Ta6Nb (R-3) was studied in DFT-HSE06, where its volume equals 18.1 Å³ per atom. Within AM05, LiTiRhSi (F-43m) (remark: without LO-TO splitting) is found to have a highest zone-center phonon frequency of 491 cm⁻¹.